compound	space group	system	method	result
ZrHfZn intermetallic	No. 107	on the lattice of ZrTiZn	DFT-r2SCAN	density of states within about 0.2 eV of the Fermi level 0.776 states/eV per atom; mean Fermi velocity 3.820 10⁵ m/s
tetragonal zirconium titanium silver nitride (ZrTi2AgN)	P4/mmm	uniaxial [110] strain of +2%, laterally clamped	DFT-r2SCAN	density of states within about 0.2 eV of the Fermi level 0.793 states/eV per atom; energy relative to the unstrained cell 5.313 meV/atom; uniaxial stress, positive in tension 5.514 GPa
WNi$_{4}$ intermetallic	No. 139	-	LAK	density of states within about 0.2 eV of the Fermi level 0.957 states/eV per atom; spin polarisation near the Fermi level -48.97 %; largest spin moment on one atom 0.895 μB
SrYZn2Ga2	P-3m1	-	DFT-HSE06	density of states within about 0.2 eV of the Fermi level 0.326 states/eV per atom
IrPt intermetallic	No. 166	-	DFT-PBEsol	density of states within about 0.2 eV of the Fermi level 1.313 states/eV per atom; mean Fermi velocity 4.921 10⁵ m/s; Drude plasma energy (mean over directions) 8.540 eV; Drude plasma energy (in the basal plane) 8.315 eV; Drude plasma energy (along c) 8.973 eV; resistivity times mean free path, ρλ (mean over directions) 4.192 10⁻¹⁶ Ω m²
PdCuSn$_{2}$ intermetallic	No. 225	-	rSCAN	density of states within about 0.2 eV of the Fermi level 0.466 states/eV per atom; mean Fermi velocity 9.602 10⁵ m/s
HfCuAg	I4mm	on the lattice of HfAuAg	vdW-DF-C09	density of states within about 0.2 eV of the Fermi level 0.590 states/eV per atom; mean Fermi velocity 2.484 10⁵ m/s
iridium antimonide (IrSb$_{2}$)	No. 225	-	DFT (LDA)	density of states within about 0.2 eV of the Fermi level 0.476 states/eV per atom; mean Fermi velocity 7.146 10⁵ m/s
NbNi5	F-43m	-	DFT-r2SCAN	density of states within about 0.2 eV of the Fermi level 0.717 states/eV per atom
CaZnCN	No. 129	-	DFT-r2SCAN	density of states within about 0.2 eV of the Fermi level 0.220 states/eV per atom
HgCu$_{4}$ intermetallic	No. 87	-	SG4	density of states within about 0.2 eV of the Fermi level 0.286 states/eV per atom
Cr3Si-type Nb$_{3}$Si	-	-	DFT-HSE06	density of states within about 0.2 eV of the Fermi level 1.072 states/eV per atom
TlCu$_{2}$Bi intermetallic	No. 59	-	N12	density of states within about 0.2 eV of the Fermi level 0.381 states/eV per atom
As3O4I	P4/mmm	-	optB88-vdW	density of states within about 0.2 eV of the Fermi level 0.056 states/eV per atom
strontium silver phosphide (SrAg$_{4}$P$_{2}$)	No. 166	-	DFT-HSE06	density of states within about 0.2 eV of the Fermi level 0.031 states/eV per atom; shear modulus (Hill average) 26.48 GPa; Young's modulus (Hill average) 70.36 GPa; elastic constant C11 128.0 GPa; elastic constant C12 63.35 GPa; elastic constant C13 36.64 GPa
titanium rhodium telluride (Ti$_{6}$RhTe$_{2}$)	No. 189	-	PBEsol+SOC	density of states within about 0.2 eV of the Fermi level 0.893 states/eV per atom
Ni$_{3}$Pb intermetallic	No. 221	on the lattice of Pt3Pb	DFT-HSE06	density of states within about 0.2 eV of the Fermi level 0.232 states/eV per atom; spin polarisation near the Fermi level 42.84 %; largest spin moment on one atom 0.775 μB
NbRu5	P-62m	-	DFT-HSE06	density of states within about 0.2 eV of the Fermi level 0.777 states/eV per atom; shear modulus (Hill average) 165.0 GPa; Young's modulus (Hill average) 421.6 GPa; elastic constant C11 521.2 GPa; elastic constant C12 225.4 GPa; elastic constant C13 189.9 GPa
Ni2In3	P-3m1	-	DFT-HSE06	density of states within about 0.2 eV of the Fermi level 0.250 states/eV per atom
hafnium telluride (Hf$_{3}$Te$_{2}$)	No. 139	-0.75% biaxial strain in the (001) plane	optB88-vdW	density of states within about 0.2 eV of the Fermi level 0.555 states/eV per atom; energy relative to the unstrained cell 1.867 meV/atom; mean in-plane stress, positive in tension -1.552 GPa
molybdenum silicide (Mo$_{2}$Si)	No. 140	on the lattice of Ta2Si	r²SCAN-L	density of states within about 0.2 eV of the Fermi level 0.885 states/eV per atom
tantalum titanium carbide (Ta$_{2}$TiC$_{3}$)	No. 71	-	DFT-HSE06	density of states within about 0.2 eV of the Fermi level 0.244 states/eV per atom
strontium palladium silicide (SrPd$_{2}$Si$_{2}$)	No. 139	-	DFT-PBEsol	density of states within about 0.2 eV of the Fermi level 0.571 states/eV per atom; Drude plasma energy (mean over directions) 5.264 eV; Drude plasma energy (in the basal plane) 5.220 eV; Drude plasma energy (along c) 5.351 eV; resistivity times mean free path, ρλ (mean over directions) 11.03 10⁻¹⁶ Ω m²; resistivity times mean free path, ρλ (in the basal plane) 10.45 10⁻¹⁶ Ω m²
TaV$_{4}$CN$_{4}$	No. 156	-	mBEEF	density of states within about 0.2 eV of the Fermi level 0.408 states/eV per atom